| Crystal | Space group | System | Method | Remark | Result |
|---|---|---|---|---|---|
| monoclinic hafnium(IV) oxide | P2₁/c | Zr_{Hf}–Oᵢ, charge -1, spin 1/2, about C1 symmetry, nucleus: Hf with 8 O at 2.05 to 2.32 Å, 2.18 Å from the atom with the most spin | DFT-HSE06 | this charge is never the stable one | N↑ − N↓ in the atom's Voronoi cell -0.013 electrons; l = 0 projected spin population in the atom's PAW sphere -0.001 electrons; PAW-sphere p spin population of the atom -0.001 electrons; d contribution to the site's PAW-sphere spin magnetisation -0.012 electrons |
| 4H-SiC | P63mc | Si on C's site next to Si on C's site, 4H polytype, charge +1, spin 1/2, on the hexagonal site of C and the hexagonal site of C, about Cs symmetry, nucleus: Si with 3 C at 1.86 to 1.87 Å and 1 Si at 2.22 Å, 2.22 Å from the atom with the most spin, mean of 2 alike | PBEsol on HSE06 geometries | - | N↑ − N↓ in the atom's Voronoi cell 0.090 electrons |